According to r²SCAN, rhombohedral Ca2Rh3Ir (R-3m, no. 166) has an elastic tensor component C11 of 223 GPa, an elastic tensor component C12 of 98.2 GPa, an elastic tensor component C13 of 107 GPa, an elastic tensor component C33 of 247 GPa, an elastic tensor component C44 of 51.8 GPa and an elastic tensor component C14 of 10.2 GPa.